CuBe₃GaO₅ (R3m, #160) | DFT (r2SCAN) | net magnetic moment: 0.0 μB per atom
Re₂Os₄Ir (P6₃/mmc, #194) | DFT (r2SCAN) | net magnetic moment: 0.0 μB per atom
Mg3Be2P2S2 (P-3m1) | HSE06+D3 | net magnetic moment: 0.0 μB per atom
Co₁₂Pt₁₇ (I4̄3m, #217) | DFT (r2SCAN) | net magnetic moment: 1.1 μB per atom
anatase TiO₂ | optB86b-vdW | net magnetic moment: 0.0 μB per atom
CsCl-type NaF | DFT (r2SCAN) | net magnetic moment: 0.0 μB per atom
Tl₄PbTeBr₈ (I4̄, #82) | r²SCAN+rVV10 | net magnetic moment: 0.0 μB per atom
Zr₂BeSi₂As₂ (P4̄m2, #115) | DFT (PBEsol) | net magnetic moment: 0.0 μB per atom
Sc₃SiB₅ (P3̄m1, #164) | r²SCAN+rVV10 | net magnetic moment: 0.0 μB per atom
SrTiO3 (Ima2) | DFT (r2SCAN) | net magnetic moment: 0.0 μB per atom
Sc₂SiS (I4₁/amd, #141) | DFT (r2SCAN) | net magnetic moment: 0.0 μB per atom
RuBi₂Sb₂I₂ (Cm, #8) | optB86b-vdW | net magnetic moment: 0.0 μB per atom
Ag₂Zn₂SiO₅ (C2, #5) | DFT (r2SCAN) | net magnetic moment: 0.0 μB per atom
Co₂Pt₃O₈ (C2/m, #12) | r²SCAN+U | net magnetic moment: 0.0 μB per atom
ZrCdTl2 (P4/mmm) | DFT (r2SCAN) | net magnetic moment: 0.0 μB per atom
MgFeV₄O₁₂ (C2/c, #15) | r²SCAN+U (remark: the magnetic order is undecided) | net magnetic moment: 0.0 μB per atom
BiV₃O₉ (C222₁, #20) | DFT (r2SCAN) | net magnetic moment: 0.0 μB per atom
zinc blende GaSb | HSEsol | net magnetic moment: 0.0 μB per atom
Li₃Ti₄O₈ (P4̄m2, #115) | DFT (PBEsol) (remark: the magnetic order is undecided) | net magnetic moment: 0.0 μB per atom
Sc₄CO₃ (R3̄m, #166) | DFT (r2SCAN) | net magnetic moment: 0.0 μB per atom
PbLaBi3Nb2O11Te (P21/m) | DFT (r2SCAN) | net magnetic moment: 0.0 μB per atom
LiCaPbInSe₄ (Imma, #74) | DFT (r2SCAN) | net magnetic moment: 0.0 μB per atom
Te₈S (C2, #5) | hybrid DFT (HSE06) | net magnetic moment: 0.0 μB per atom
CaMgB₄ (P6/mmm, #191) | DFT (r2SCAN) | net magnetic moment: 0.0 μB per atom
CuSc₂AsS₂ (R3m, #160) | DFT (r2SCAN) | net magnetic moment: 0.0 μB per atom
Zn₂GeSiP₄ (I4̄, #82) | hybrid DFT (HSE06) | net magnetic moment: 0.0 μB per atom
TlS (Fm3̄m, #225) | DFT (r2SCAN) | net magnetic moment: 0.0 μB per atom
PaOs₂ (Cmc2₁, #36) | DFT (r2SCAN) | net magnetic moment: 0.0 μB per atom
Mg₃Se₂S (P6₃/mmc, #194) | r²SCAN+rVV10 | net magnetic moment: 0.0 μB per atom
LiZn₂GaO₄ (I4̄2m, #121) | DFT (r2SCAN) | net magnetic moment: 0.0 μB per atom
MoO₃ (P1̄, #2) | rev-vdW-DF2 | net magnetic moment: 0.0 μB per atom
BeAl₂C₂ (P4̄m2, #115) | DFT (r2SCAN) | net magnetic moment: 0.0 μB per atom